DFT results

When Be on C's site next to N on C's site in C (Fd-3m) (charge +1, spin 1, about C3v symmetry, nucleus: C with 4 C at 1.54 Å, 3.8 Å from the atom with the most spin, mean of 6 alike) is calculated with PBEsol on HSE06 geometries, the ¹³C isotropic hyperfine parameter a_iso is 0.74 MHz, the b(¹³C) (where A∥ = a + 2b) is 0.78 MHz and the ∫(ρ↑ − ρ↓) dV over the atom's Voronoi cell is 0.010 electrons. We ran PBEsol on HSE06 geometries on a Ta dopant on a Si site (TaSi) in 4H-SiC (4H polytype, charge -1, spin 1, on the quasi-cubic site of Si, about C3v symmetry, nucleus: C with 3 Si at 1.83 to 1.84 Å and 1 Ta at 2.07 Å, 2.07 Å from the atom with the most spin, mean of 3 alike) (remark: rough, as it's sensitive to the k-mesh) and found that its ¹³C isotropic hyperfine parameter a_iso is -2.10 MHz and its b(¹³C) (where A∥ = a + 2b) is 1.25 MHz.